Ta5Au (C2/m) | r²SCAN | lowest q = 0 optical phonon frequency ν_opt (minus sign if imaginary): 95.89 cm⁻¹
Nb5Mo3 (P4/mmm) | HSE | lowest q = 0 optical phonon frequency ν_opt (minus sign if imaginary): 42.12 cm⁻¹
t-hafnium(IV) oxide, -1.2% equibiaxial strain in (100) | GGA-PBEsol (remark: doubtful: two programs disagree under PBEsol) | lowest q = 0 optical phonon frequency ν_opt (minus sign if imaginary): 60.03 cm⁻¹
V2Au (C2/m), -2.4% [001] uniaxial strain, lateral dimensions fixed | PET-OMat-S (machine-learned potential) | lowest q = 0 optical phonon frequency ν_opt (minus sign if imaginary): 96.73 cm⁻¹